Simulation summary

When N on As's site next to O on As's site in zinc-blende GaAs [F-43m] (charge 0, spin 1/2, about Cs symmetry, nucleus: As with 4 Ga at 2.44 to 2.55 Å, 2.55 Å from the atom with the most spin, mean of 2 alike) is calculated with r²SCAN on HSE06 geometries (remark: this charge is never the stable one; the isotropic part lacks core polarization; in a test radical the isotropic part was over 25% off the all-electron value), the ⁷⁵As isotropic hfcc is 157 MHz and the ⁷⁵As anisotropic hyperfine constant b (A∥ = a + 2b) is 22.9 MHz.